Simulation summary

Sc/P co-substituted Pca2₁ Hf0.5Zr0.5O2 (Sc on 9.38% of cation sites, P on 9.38% of cation sites), stress-free, single Hf13Zr13Sc3P3O64 special quasirandom structure, collective polarization reversal through the Pbcm intermediate with oxygen crossing the cation planes / HSE06 on r2SCAN+rVV10 geometries / calculated energy band gap (at the transition state) 5.1 eV
polar orthorhombic (Pca21) ZrO2 with La on 12.5% of the cation sites and W on 6.25% of the cation sites, stress-free, one quasi-random Zr26La4W2O64 cell, uniform polarization reversal with oxygen crossing the cation planes, through Pbcm / HSE06 on r2SCAN+rVV10 geometries / calculated energy band gap (at the transition state) 3.6 eV
HfO2 (polar orthorhombic Pca2₁) doped with Sc on 12.5% of the cation sublattice and charge-balanced by vacancies on 3.12% of O sites, (001) film, 0% epitaxial strain, one Hf28Sc4O62 SQS supercell / HSE06 on r2SCAN+rVV10 geometries (remark: not checked against measurements) / calculated energy band gap (counting any defect levels) 5.4 eV
layer-ordered wurtzite AlN with all dopants in every second basal plane (Mg on 25% and Zr on 25% of all cation sites), stress-free Al24Mg12Zr12N48 supercell, coherent polarization reversal via the layered hexagonal structure / HSE06 on r2SCAN+rVV10 geometries / calculated energy band gap (at the transition state) 2.7 eV
nonpolar orthorhombic Pbcn polymorph of Hf0.5Zr0.5O2 at cation fractions of 6.25% Sr and 12.5% Nb, unstressed, disorder represented by a single Hf13Zr13Nb4Sr2O64 quasirandom cell / HSE06 on r2SCAN+rVV10 geometries (remark: not checked against measurements) / calculated energy band gap (counting any defect levels) 4.7 eV
an antiparallel bilayer of boron phosphide in Ab Cb stacking, sites lettered from the bottom, anions in capitals / HSE06 on r2SCAN+rVV10 geometries (remark: not checked against measurements) / calculated energy band gap 0.8 eV
wurtzite Al0.67Sc0.33N with Ca on 8.33% of the cation sites and Ti on 8.33% of the cation sites, stress-free, one quasi-random Al24Sc16Ti4Ca4N48 cell / HSE06 (remark: this method missed its lab check) / calculated energy band gap (counting any defect levels) 2.9 eV
8-formula-unit CaTiO3 perovskite supercell with 4 Na substituted for Ca and 4 Nb for Ti, single SQS, zero stress, space group P1 / HSE06 on r2SCAN+rVV10 geometries (remark: not checked against measurements) / calculated energy band gap 3.7 eV
Janus monolayer TaOBrI of NbOI2 type with Br on top and I on the bottom, geometry optimization started from a polar phase / HSE06 on r2SCAN+rVV10 geometries (remark: not checked against measurements; it has no polar well) / calculated energy band gap 1.8 eV
coherent, periodic multilayer of rock-salt-type SrO and BaO with layers parallel to (111), period: 3 + 1 cation planes, stress: zero, space group: R-3m / HSE06 on r2SCAN+rVV10 geometries (remark: not checked against measurements) / calculated energy band gap 4.2 eV
rs-AlN doped with 18.8 cat.% Mg and compensated by V_N on 6.25% of the N sites, unstressed, disorder represented by a single Al39Mg9N45 quasirandom cell / r2SCAN+rVV10 (remark: the same calculation in HSE06 missed its lab check) / calculated energy band gap (counting any defect levels) 2.1 eV
wurtzite ZnO with Na on 8.33% of the cation sites and B on 8.33% of the cation sites, stress-free, one quasi-random Zn40Na4B4O48 cell / LDA (remark: the same calculation in HSE06 missed its lab check) / calculated energy band gap (counting any defect levels) 0.9 eV
magnesium-doped wurtzite ZnS (41.7% of cation sites), unstressed, disorder represented by a single Zn28Mg20S48 quasirandom cell / HSE06 (remark: this method missed its lab check) / calculated energy band gap (counting any defect levels) 3.8 eV
α-In2Se3-type In2S3 bilayer with AcBbA BcCaB stacking and the fourfold-coordinated cations of both layers next to the interface, +4% equibiaxial strain, bottom-up stacking notation, uppercase anions / HSE06 on r2SCAN+rVV10 geometries (remark: not checked against measurements) / calculated energy band gap 1.6 eV
(La, V)-codoped t-ZrO2 (P42/nmc) with dopants on 3.12% and 3.12% of cation sites, respectively, unstressed, disorder represented by a single Zr30LaVO64 quasirandom cell / HSE06 on r2SCAN+rVV10 geometries (remark: not checked against measurements) / calculated energy band gap (counting any defect levels) 4.1 eV
HfO2 (polar orthorhombic Pca2₁) doped with Gd on 6.25% of the cation sublattice and charge-balanced by vacancies on 1.56% of O sites, ε = +1% (biaxial), (111) film, Hf30Gd2O63 SQS supercell, uniform P reversal, oxygen moving across the cation planes via a Pbcm structure / HSE06 on r2SCAN+rVV10 geometries (remark: 4f levels left out) / calculated energy band gap (at the transition state) 4.9 eV
Ca/Ge co-doped rocksalt AlN with 16.7% Ca and 16.7% Ge on the cation sites, unstressed, disorder represented by a single Al32Ca8Ge8N48 quasirandom cell / LDA (remark: the same calculation in HSE06 missed its lab check) / calculated energy band gap (counting any defect levels) 1.4 eV
Mg/Ge co-doped rocksalt AlN with 12.5% Mg and 12.5% Ge on the cation sites, unstressed, disorder represented by a single Al36Mg6Ge6N48 quasirandom cell / LDA (remark: the same calculation in HSE06 missed its lab check) / calculated energy band gap (counting any defect levels) 2.6 eV
O-deficient orthorhombic Pca2_1 HfO2 with uncompensated vacancies on 3.12% of the O sites, coherent with the polar phase's (111) plane at +2% biaxial strain, in its own energetically preferred orientation, Hf32O62 simulation cell / HSE06 on r2SCAN+rVV10 geometries (remark: not checked against measurements) / calculated energy band gap (counting any defect levels) 2.1 eV
wurtzite GaN with Li on 4.17% of the cation sites and Hf on 8.33% of the cation sites, stress-free, one quasi-random Ga42Hf4Li2N48 cell, uniform polarization reversal through the layered hexagonal structure / HSE06 on r2SCAN+rVV10 geometries / calculated energy band gap (at the transition state) 2.5 eV
lanthanum- and phosphorus-doped TiO2 anatase (1 La and 1 P in place of titanium in 16 formula units), most favorable arrangement found, P1 symmetry, no external stress / HSE06 on r2SCAN+rVV10 geometries (remark: not checked against measurements) / calculated energy band gap 3.6 eV
antipolar orthorhombic (Pbca) Hf0.5Zr0.5O2 co-doped with 6.25 cat.% Zn and 6.25 cat.% W, unstressed, disorder represented by a single Hf14Zr14Zn2W2O64 quasirandom cell / HSE06 on r2SCAN+rVV10 geometries (remark: not checked against measurements) / calculated energy band gap (counting any defect levels) 3.9 eV
layered hexagonal (held flat) AlN with Sr on 4.17% of the cation sites and Ge on 4.17% of the cation sites, stress-free, one quasi-random Al44Sr2Ge2N48 cell / PBEsol (remark: the same calculation in HSE06 missed its lab check) / calculated energy band gap (counting any defect levels) 2.4 eV
parallel (P) GaSe-type AlSe on PtSe2, stacked AbC BccB from bottom to top, stacking notation starts at the bottom, capitals mark anions, common in-plane lattice imposed on the layers / LDA (remark: not checked against measurements) / calculated energy band gap 1.2 eV
zinc-blende AlN doped with 18.8% Be on the cation sublattice and compensated by 6.25% vacancies on the N sublattice, unstressed, disorder represented by a single Al39Be9N45 quasirandom cell / HSE06 on r2SCAN+rVV10 geometries (remark: this method missed its lab check) / calculated energy band gap (counting any defect levels) 2.8 eV
zinc- and antimony-doped TiO2 anatase (2 Zn and 4 Sb in place of titanium in 12 formula units), lowest arrangement found, stress-free, space group Cc / LDA (remark: not checked against measurements) / calculated energy band gap 2.9 eV
monoclinic (P21/c) Hf0.5Zr0.5O2 with Zn on 3.12% of the cation sites and compensating vacancies on 1.56% of the O sites, clamped to the polar phase's (111) plane at +2% biaxial strain, in its own lowest orientation, one quasi-random Zr16Hf15ZnO63 cell / PBEsol (remark: not checked against measurements) / calculated energy band gap (counting any defect levels) 3.6 eV
zinc blende Al0.75Sc0.25N co-doped with 8.33% Ca and 8.33% Zr on the cation sites, unstressed, disorder represented by a single Al28Sc12Zr4Ca4N48 quasirandom cell / PBEsol (remark: the same calculation in HSE06 missed its lab check) / calculated energy band gap (counting any defect levels) 1.9 eV
Hf0.5Zr0.5O2 (polar orthorhombic Pca2₁) doped with Sr on 6.25% of the cation sublattice and charge-balanced by vacancies on 3.12% of O sites, (111)-oriented film at 0% epitaxial strain, biaxial, one Hf15Zr15Sr2O62 special quasirandom structure, uniform switching in which polar layers become spacers and vice versa / HSE06 on r2SCAN+rVV10 geometries / calculated energy band gap (at the transition state) 5.3 eV
rs-Zn0.67Mg0.33O doped with 8.33 cat.% Li and compensated by V_O on 4.17% of the O sites, unstressed, disorder represented by a single Zn28Mg16Li4O46 quasirandom cell / LDA (remark: the same calculation in HSE06 missed its lab check) / calculated energy band gap (counting any defect levels) 1.3 eV
(Ba, W)-codoped t-HfO2 (P42/nmc) with dopants on 6.25% and 6.25% of cation sites, respectively, unstressed, disorder represented by a single Hf28Ba2W2O64 quasirandom cell / PBEsol (remark: not checked against measurements; the tetragonal cell is distorted, and is tetragonal only on average) / calculated energy band gap (counting any defect levels) 2.8 eV
ZrO2 (polar orthorhombic Pca2₁) doped with Ga on 6.25% of the cation sublattice and charge-balanced by vacancies on 1.56% of O sites, ε = +2% (biaxial), (111) film, Zr30Ga2O63 SQS supercell, uniform P reversal, oxygen moving across the cation planes via a Pbcm structure / HSE06 on r2SCAN+rVV10 geometries / calculated energy band gap (at the transition state) 5.0 eV